DFT results

| crystal | space group | system | method | remark | result |
|---|---|---|---|---|---|
| Al2ScInO6 (0 0 1) | P2_1/c | 10.3 Å slab | PBE | - | surface energy per unit area 0.95 J/m2 |
| Hf4SeS3Te4 | - | two-dimensional (2D) nanosheet | PBE | doubtful | electron work function 4.57 eV |
| Pb3Sn2Ge5 | C2 | - | MACE-MPA-0 (machine-learned potential) | - | cell volume per atom 30.7 Å^3/atom |
| Nb2YLaO8 | C2 | Re dopant on a Nb site (Re_Nb) (site 2 of 2), 1/4 substitution | r2SCAN | - | net spin magnetization integrated over the cell 2 μB; largest local magnetic moment (spin contribution) 1.505 μB |